Computed values

With PET-MAD-S 1.6 (machine-learned potential), we obtain for monoclinic Ga2K2S2TeSe in Pm (remark: without LO-TO splitting) a maximum zone-center phonon frequency (no LO-TO splitting) of 478 cm-1.

Calculations on orthorhombic Bi6Cd4O13 in Amm2 with r2SCAN yield a harmonic average of the effective mass of holes over crystal directions of 1.579 m0.

Calculations on tetragonal Ag2Y3La in P4/mmm with PBEsol (remark: without LO-TO splitting) yield a maximum zone-center phonon frequency (no LO-TO splitting) of 142 cm-1.

With MS-B86bl, we obtain for tetragonal Zr2YN3 in I4/mmm ((001)-plane biaxial strain: +0.5%) an electronic density of states near the Fermi level (within about 0.2 eV) of 0.268 states/eV per atom, a strain-induced change in total energy of 1.029 meV atom⁻¹ and a mean in-plane stress σ_∥ (positive = tensile) of 2.488 GPa.

With HISS+SOC, we obtain for rhombohedral Zn2Hg2CdSe5 in R3m ((0001)-plane biaxial strain: +1.2%) a calculated minimum vertical band gap of 1.039 eV, a strain-induced change in total energy of 2.373 meV atom⁻¹ and a mean in-plane stress σ_∥ (positive = tensile) of 1.211 GPa.

Calculations on tetragonal Ga6HfMg in P4/mmm with MACE-MPA-0 (machine-learned potential) yield a Hill-averaged shear modulus G_H of 24.12 GPa, a VRH Young's modulus of 65.45 GPa, an elastic stiffness constant C11 of 110.5 GPa, an elastic stiffness constant C12 of 54.19 GPa, an elastic stiffness constant C13 of 61.66 GPa and an elastic stiffness constant C33 of 108.0 GPa.

Calculations on tetragonal SnGaAu2Sr in I-4m2 with PET-MAD-S 1.6 (machine-learned potential) yield a Hill-averaged shear modulus G_H of 17.01 GPa, a VRH Young's modulus of 47.09 GPa, an elastic stiffness constant C11 of 91.97 GPa, an elastic stiffness constant C12 of 41.22 GPa, an elastic stiffness constant C13 of 66.30 GPa and an elastic stiffness constant C33 of 87.53 GPa.

Calculations on tetragonal NiFe5 in P4/mmm with HSE06 (remark: not the ground state) yield a ΔH_f of -0.05 eV per atom.

When unstrained RuAl (B2, Pm-3m) is measured, the density is 7.95 g/cm³. Calculations on B2 RuAl in Pm-3m (-0.5% biaxial strain in the (110) plane) with r2SCAN yield a volumetric mass density of 8.073 g cm⁻³, a mean NN distance of 2.569 Å, a minimum distance from Al to its nearest neighbors of 2.569 Å, a maximum first-shell Al–neighbour separation r_max of 2.584 Å and an out-of-plane strain normal to (110) of 0.355 %.

With r2SCAN, we obtain for rhombohedral Zn2Mg2S3Te in R3m ((0001)-plane biaxial strain: -0.75%) (remark: without LO-TO splitting) a maximum zone-center phonon frequency (no LO-TO splitting) of 399 cm-1.

Calculations on rhombohedral Al2In3P4Sb in R3m with HSE06 yield an average volume per atom of 25.1 Å^3/atom.

With r2SCAN, we obtain for OsGa2 in I4/mmm an average volume per atom of 14.1 Å^3/atom.

With HSE06+D3, we obtain for orthorhombic CSe in Pnma (at a pressure of 1.5 GPa) (remark: without LO-TO splitting) a maximum zone-center phonon frequency (no LO-TO splitting) of 1097 cm-1.

Calculations on monoclinic Cu2Sc2S2TeSe in Cm with SevenNet-l3i5+D3(BJ) (machine-learned potential) yield a ΔH_f of -1.16 eV per atom.

Calculations on orthorhombic Mn3FeB2 in Fmm2 with rMS-RPBEl yield an electronic density of states near the Fermi level (within about 0.2 eV) of 0.926 states/eV per atom.

Calculations on monoclinic Ga2Cs2As2O in C2/m (shear strain of +4.5% between the [100] and [010] directions) with PBEsol (remark: without LO-TO splitting) yield a maximum zone-center phonon frequency (no LO-TO splitting) of 616 cm-1.

Calculations on Li2InO2F in P-3m1 with TASK yield an electron effective mass m* of 0.59 m0.

Calculations on tetragonal SnIn in P4/mmm (at a pressure of 4 GPa) with rMS-RPBEl yield an electronic density of states near the Fermi level (within about 0.2 eV) of 0.476 states/eV per atom and a Fermi velocity averaged over the Fermi surface of 12.60 10⁵ m/s.

With GW (G0W0@r2SCAN), we obtain for orthorhombic AlInB2As4 in Pmm2 a calculated minimum vertical band gap of 0.907 eV.

With r2SCAN, we obtain for Ti2Rh in I4/mmm (-3% uniaxial strain along [001]) a ⟨ε_⊥⟩ of 0.877 %.

With PBEsol, we obtain for Heusler InCu2Sc an electronic density of states near the Fermi level (within about 0.2 eV) of 0.369 states/eV per atom and a Fermi velocity averaged over the Fermi surface of 5.953 10⁵ m/s.

With DD-r2SCANH, we obtain for ZrMo2O8 in C2/m a calculated minimum vertical band gap of 5.496 eV.

Calculations on ilmenite-type ZnSiO3 in R-3 (-2.25% uniaxial strain along [1-100], other dimensions held) with MACE-MPA-0 (machine-learned potential) yield a lowest optical phonon frequency at Γ (imaginary shown as negative) of 135.2 cm-1.

With HISS, we obtain for triclinic CdZn3Be2Te6 in P1 a polycrystalline longitudinal sound velocity of 4.058 km/s, a polycrystalline transverse sound velocity of 2.276 km/s and an elastic-constant Debye temperature T_D of 250.9 K.

Calculations on rhombohedral Be5HgCdS7 in R3m with LDA yield a calculated bandgap energy of 1.21 eV.

Calculations on tetragonal InCu2Mg3 in P4/mmm with r2SCAN+SOC yield an average volume per atom of 17.7 Å^3/atom.

Calculations on orthorhombic Hg3CdSe2Te2 in Cmm2 with PBEsol (remark: without LO-TO splitting) yield a maximum zone-center phonon frequency (no LO-TO splitting) of 172 cm-1.

With PBEsol, we obtain for triclinic In2Bi2S5O in P1 a harmonic average of the effective mass of holes over crystal directions of 0.681 m0, a Hill-averaged shear modulus G_H of 18.88 GPa, a VRH Young's modulus of 51.28 GPa, a frequency of the highest optical mode at Γ in the computed cell of 463.4 cm-1, a formation energy referenced to the R-3 phases of BiInO3 and BiInS3 of 34.00 meV atom⁻¹ and a ν_VRH of 0.358.

With PBEsol, we obtain for CaSrBiAsO6 in R3 a lowest optical phonon frequency at Γ (imaginary shown as negative) of 115.2 cm-1.

Calculations on hexagonal GaAuO2 in P63/mmc with PBEsol+SOC yield a calculated bandgap energy of 0.00 eV.

With r2SCAN, we obtain for rhombohedral AgAuMgSr in R3m a phonon contribution to the basal-plane electrical resistivity at 300 K of 8.081 micro-ohm cm, a ρ_ph(300 K) along c of 21.75 micro-ohm cm, an electron-phonon coupling constant λ of 0.297 and a 300 K electron mean free path of 13.76 nm.

Calculations on Ga4P3Sb in I-42m with PET-OMat-S (machine-learned potential) yield an average volume per atom of 22.9 Å^3/atom.